DFT results

## C2H9N4Te4P (space group Cc), at 2.5 GPa
HSE06+D3(BJ) results
calculated energy band gap: 1.71 eV

## AlCoFe2C (space group #123), at a pressure of 3 GPa
GGA-PBEsol results
calculated energy band gap: 0.00 eV

## C4H4GaI3N2 (space group #2), (010) biaxial strain, ε = -2.4%
rVV10 results
calculated energy band gap: 2.02 eV

## AlKSe2O8 (space group #164), at a pressure of 8 GPa
WC results
calculated energy band gap: 3.04 eV

## Pb5In7 (space group #25), (001) biaxial strain, ε = +2.25%
WC results
calculated energy band gap: 0.00 eV

## Ba2Pd3P3 (space group Immm)
vdW-DF-C09 results
calculated energy band gap: 0.00 eV

## TiMoZrHfO8 (space group #16), +1.6% axial strain in the [010] direction
sX-LDA results
calculated energy band gap: 2.14 eV

## PtCo4WNb2 (space group #47)
LAK results
calculated energy band gap: 0.00 eV

## SnPb3Se4 (space group #12), at a pressure of 3 GPa
GGA-PBEsol results
calculated energy band gap: 0.00 eV

## VYSe4 (space group #88)
revTPSS results
calculated energy band gap: 0.31 eV

## In4N2PAs (space group P3m1)
HSE06 hybrid DFT results
calculated energy band gap: 0.00 eV

## C13H10N4O5 (space group #5), at a pressure of 0.5 GPa
HISS results
calculated energy band gap: 3.20 eV

## HfIn2SiO7 (space group #8), +0.8% axial strain in the [001] direction
r2SCAN meta-GGA results
calculated energy band gap: 3.36 eV

## TiZn2Ag4GeS8 (space group #5), in the unit cell of Ag4Zn2TiGeSe8
AM05 results
calculated energy band gap: 1.18 eV

## GaB2N2As (space group #42), in the unit cell of AlB2N2As
rev-vdW-DF2 results
calculated energy band gap: 0.41 eV

## Ge6S3Se2Te (space group #8), (001) biaxial strain, ε = -2.4%
GGA-PBEsol results
calculated energy band gap: 0.00 eV